Calculated properties

When C11b WSi₂ with W substituted on Si sites at the (114)[1-10] symmetric tilt grain boundary (one antisite atom per 0.82 nm²) is calculated with RPBE (remark: not checked against measurements), the minimum segregation energy over all sites, relative to a substitutional site in bulk WSi₂ (negative if bound) is -2.93 eV.
We ran r²SCAN on Cl substituting for Si at the tetragonal WSi₂(110)/N-terminated TiN(111) coincidence interface (area per solute 0.71 nm², supercell with 4:9 surface cells, rotation angle 0.2°, in-plane strains in TiN of 1.2% and 0.4%) (remark: not checked against measurements; an idealized interface, with no sites tried inside the TiN) and found that its minimum segregation energy over all sites, relative to a substitutional site in bulk WSi₂ (negative if bound) is -3.14 eV.